We ran r2SCAN on K2Ag5In4 (space group Fmmm) and found that its ratio of the second-greatest to the greatest of the three principal plasma energies is 0.79, its share of sunlight that a flat surface absorbs is 37 %, its transmittance of daylight through a film 10 nm thick is 28 %, its plasmonic quality −ε1/ε2 at 633 nm is 0.53, its reflectance at 633 nm is 64 % and its contrast of the reflectance between polarisations at 633 nm is 16 points.
We ran AMSET without the carriers' screening of phonons (r2SCAN's bands fitted to HSE06's, with spin-orbit coupling) on YBi3Te6 (space group R3m) and found that its share of polar phonons in the pure crystal's scattering of electrons at 600 K is 91 %, its ratio of the best axis's peak power factor with electrons at 600 K by AMSET to the worst axis's at that doping is 25.1, its peak power factor with electrons at 600 K by AMSET along the best axis is 16.6 μW/(cm K²), its conductivity with 10¹⁹ electrons per cm³ at 600 K by AMSET is 121 S/cm and its mobility with 10¹⁹ electrons per cm³ at 600 K by AMSET is 52 cm²/(V s).
We ran r2SCAN+rVV10 on CdZnTeSe (space group R3m) and found that its net moment is 0.00 μB per atom.
When CdSbS2Br (space group C2/m) is calculated with the Bethe-Salpeter equation for an X-ray absorption spectrum (on r2SCAN's bands) (remark: at one of S's 2 sites), the cross-section at the first peak of the S K edge by the Bethe-Salpeter equation is 0.36 Mb.
When a (101)-oriented surface of Li2CaSiS4 (space group I-42m) is calculated with r2SCAN, the surface energy is 0.52 J/m².
When a (20-21)-oriented surface of Zr2InC MAX phase is calculated with r2SCAN, the surface energy is 1.84 J/m².
When Rb2TiTeO6 (space group Fm-3m) is calculated with r2SCAN, the energy of formation is -1.98 eV per atom.
We ran r2SCAN, with independent particles on Sc3TaN4 (space group P2/c) and found that its film's extinction coefficient k at 365 nm is 0.63 and its film's refractive index n at 365 nm is 2.17.
We ran r2SCAN's bands fitted to HSE06's (with spin-orbit coupling) on Sb4Te3S3 (space group R3m) and found that its band gap of the bands used, in HSE06 with spin-orbit coupling is 0.23 eV.
We ran r2SCAN+U on Sr3Cu2O5 (space group Immm) and found that its volume is 14.0 Å³ per atom.
We ran r2SCAN on ε-VO(PO4) (space group Cc) and found that its bulk modulus is 58 GPa.
When HoPdZn (space group P-62m) is calculated with r2SCAN (remark: 4f moments left out), the net moment is 0.00 μB per atom.
We ran PBEsol on a (0001)-oriented surface of Y2Zr2N3 (space group R-3m) and found that its work function is 3.99 eV.
We ran r2SCAN on Sc3AsS2 (space group Immm) and found that its volume is 18.6 Å³ per atom.
When SrHf3N4 (space group P6_3/mmc) is calculated with PBEsol, the net moment is 0.00 μB per atom.
We ran r2SCAN on PdSnSe (space group P2_13) and found that its net moment is 0.00 μB per atom.